Crystal  Symmetry  Case  Method  Remark  Result
the transition state of the gas-phase protolysis Ru(EtCp)(dmpd) + HCl → Ru(dmpd)Cl + EtCpH  -  singlet path; EtCpH: 1-ethylcyclopentadiene, dmpd: 2,4-dimethylpentadienyl  ωB97X-D3(BJ)  -  H-C distance (forming bond) 1.15 Å; H-C Mayer bond order (forming bond) 0.76
θ-CuAl2  I4/mcm  Nb on Al's site  RPBE  not checked against measurements  relaxation volume 0.3 Å³; slope of the formation energy with tensile biaxial strain in the (001) plane 33 meV/%; slope of the formation energy with tensile strain under uniaxial stress along [100] 11 meV/%
gas-phase reaction Si(CH3)3(OCH3) + cyclo[OSiH2OSiH2] → Si(CH3)3(OSiH2OSiH2OCH3)  -  second reactant: a molecular model of a siloxane ring of two Si; surface modeled: silica  transition-state theory with Eckart tunneling on r²SCAN-D4//ωB97X-D3(BJ)  not checked against measurements  log10 of the rate constant in cm³ molecule⁻¹ s⁻¹ (100 °C, high-pressure limit) -20.3; log10 of the rate constant in cm³ molecule⁻¹ s⁻¹ (200 °C, high-pressure limit) -19.4; log10 of the rate constant in cm³ molecule⁻¹ s⁻¹ (300 °C, high-pressure limit) -18.8; log10 of the rate constant in cm³ molecule⁻¹ s⁻¹ (400 °C, high-pressure limit) -18.3
CHC(O)O on Ru(10-11)  -  -  optB88-vdW//rev-vdW-DF2  the same calculation in rev-vdW-DF2 missed its lab check  formation energy (against CH4(g), H2O(g) and H2(g)) 1.97 eV
unsupported 5-cation-layer (011) slab cleaved from ferroelectric o-HfO2 (Pca21)  -  polar axis along c, clean surfaces  r²SCAN+rVV10  not checked against measurements; includes the effect of the field from its faces' net charge  excess energy per surface area (mean of both faces, relative to the crystal) 2.145 J/m²; energy relative to the bulk monoclinic (P21/c) phase 1039.5 meV per cation
water-induced Si–Cl scission in SiCl2(OH)-Cl under aqueous conditions  -  pure water, 3 explicit water molecules added, via the associative pathway  DLPNO-CCSD(T)/CBS//B3LYP-D4 plus ωB97M-V/SMD solvation  this method missed its lab check  Gibbs energy of the reactant complex relative to the separated reactants (25 °C) 11.2 kJ/mol; Gibbs energy of the first transition state relative to the separated reactants (Si-O forms, 25 °C) 39.2 kJ/mol; Gibbs energy of the first intermediate relative to the separated reactants (adduct, 25 °C) 23.8 kJ/mol; Gibbs energy of the second intermediate relative to the separated reactants (adduct, 25 °C) 13.9 kJ/mol; Gibbs energy of the third transition state relative to the separated reactants (Si-Cl breaks, 25 °C) 15.6 kJ/mol; Gibbs energy of the product complex relative to the separated reactants (25 °C) -24.5 kJ/mol
reaction Al(Cp)* → Al* + (Cp)* on Al-terminated γ-TiAl(110)  -  -  harmonic transition-state theory on r²SCAN+rVV10//rev-vdW-DF2  the same calculation in rev-vdW-DF2 missed its lab check on barriers; the energy of spin polarization is rev-vdW-DF2's; the slab's lower magnetic state isn't used  log10 of the forward rate constant in s⁻¹ (200 °C) -0.6; log10 of the forward rate constant in s⁻¹ (300 °C) 1.8; log10 of the forward rate constant in s⁻¹ (400 °C) 3.4; log10 of the backward rate constant in s⁻¹ (300 °C, per site at unit coverages) 10.8; log10 of the reaction probability per collision from the gas (300 °C) 0.0
decomposition of surface-bound CH3NCH to CH3NC* and H* on Ru/Si-terminated CsCl-type RuSi (110)  -  -  RPBE//rev-vdW-DF2  not checked against measurements  reaction energy (each species adsorbed separately) -0.08 eV
gaseous SnMe3(dmae)  -  name: (2-dimethylaminoethoxo)trimethyltin  binary-encounter-Bethe (BEB) theory on Hartree-Fock orbitals with an ωB97M-V threshold  not checked against measurements  total electron-impact ionization cross section at 70 eV 26.4 Å²; total electron-impact ionization cross section at 100 eV 25.8 Å²; total electron-impact ionization cross section at 200 eV 20.5 Å²; total electron-impact ionization cross section at 500 eV 12.0 Å²; total electron-impact ionization cross section at 1000 eV 7.29 Å²
surface reaction NH3_ads + O_ads → NH2_ads + OH_ads on Si-terminated TaSi2(10-12)  -  -  harmonic transition-state theory on r²SCAN+rVV10//rev-vdW-DF2  the same calculation in rev-vdW-DF2 missed its lab check on barriers; the barrier may be too low, as DFT didn't follow the whole path  log10 of the backward rate constant in s⁻¹ (300 °C, per site at unit coverages) 5.9
clean tungsten (110) surface  -  reaction HfCp(NMe2)3 → C11H22HfN3* + H* (by C-H scission; HfCp(NMe2)3 = (cyclopentadienyl)tris(dimethylamido)hafnium) at a full inhibitor layer of methanesulfonic acid (bound by MeSO3H → CH3SO3* + ½ H2; 6.1 per nm²), less one molecule per cell,, A = 1.48 nm² per cell  r²SCAN+rVV10  the inhibitors move aside, over an unknown barrier  reacting C-H distance at the transition state 1.56 Å; reacting H-W distance at the transition state 3.59 Å; reacting C-W distance at the transition state 2.21 Å
W-site Y paired with a neighbouring S vacancy in free-standing ML 2H-WS2  -  -  dielectric-dependent range-separated hybrid r²SCAN  such values missed their lab check  transition level above valence band (-1/-2) 2.40 eV; transition level below conduction band (-1/-2) 0.52 eV; transition level relative to the vacuum level (-1/-2) -4.03 eV
4H-SiC  P63mc  vacancy of C next to a vacancy of Si, 4H polytype, charge 0, spin 1, on the hexagonal site of Si and the quasi-cubic site of C, about Cs symmetry, nucleus: Si with 4 C at 1.83 to 1.91 Å, 1.83 Å from the atom with the most spin, mean of 2 alike, the highest in isotropic coupling's size of 3 such  HSE06  the ground state is unsure  net spin on the atom (in its Voronoi cell) 0.006 electrons; net s spin on the atom (in its PAW sphere) -0.003 electrons; net p spin on the atom (in its PAW sphere) -0.005 electrons; net d spin on the atom (in its PAW sphere) 0.008 electrons
amorphous InGaZnO4 (cooled at 3 K/ps)  -  Ga atom (neighbours O at 1.84, 1.84, 1.86 and 1.90 Å; nearest metal Zn at 3.08 Å; 3.13 Å from the defect) at an O vacancy (charge +2; the missing O was bonded to 1 Ga and 2 Zn; nearest metals Ga at 2.0 Å, Zn at 2.1 Å, Zn at 2.7 Å, Ga at 3.1 Å and Ga at 3.1 Å)  r²SCAN ΔSCF  not checked against measurements; a learned potential made the glass; the structure isn't a minimum in HSE06; includes a lasting rearrangement of the glass; without the cell's charged background, about 0.2 eV higher per unit of positive charge  core-level Ga 2p binding-energy shift (relative to its element's mean in the defect-free film) -0.45 eV
Ge(100)-(2×1) surface with two H per dimer (one on each atom) versus an amorphous Al2O3 surface with 7.2 OH sites per nm²  -  initial uptake of SiH2Cl2 with no inhibitor, precursor pressure at the surface 10 Pa  transition-state theory on optB88-vdW//r²SCAN+rVV10 (no better than guessing on published processes)  r2SCAN+rVV10 missed its lab check on sticking probabilities; first steps on ideal surfaces, not a film's selectivity; one patch of a glass that a learned potential made; the limits are for a further step that takes 1 s or no time; the slab has a lower form; this approach missed its lab check on selectivity; uptake on Al2O3 may be too high  lower limit of log10 of the uptake rate on H-terminated Ge over that on Al2O3 (400 °C) -12.6; lower limit of log10 of the uptake rate on H-terminated Ge over that on Al2O3 (500 °C) -11.2; lower limit of log10 of the uptake rate on H-terminated Ge over that on Al2O3 (600 °C) -9.9; upper limit of log10 of the uptake rate on H-terminated Ge over that on Al2O3 (400 °C) -10.0; upper limit of log10 of the uptake rate on H-terminated Ge over that on Al2O3 (500 °C) -8.9; upper limit of log10 of the uptake rate on H-terminated Ge over that on Al2O3 (600 °C) -7.9
the aqueous cleavage of the Si-O bond of Si(OH)2(O⁻)-OSiH3 (a cluster model of SiO2 in an alkali) by F⁻  -  3 further explicit waters, etchant at 1 mol/L, associative path  ωB97M-V/SMD//B3LYP-D4  this method missed its lab check; continuum solvation is poor at so high a charge  Gibbs energy barrier at 25 °C (largest rise from the reactants or any minimum reached first) 57.5 kJ/mol; log10 of the Eyring rate per bond in s⁻¹ (25 °C, 1 mol/L of etchant) 2.7; log10 of the second-order Eyring rate constant per bond in L mol⁻¹ s⁻¹ (25 °C, dilute limit) 2.7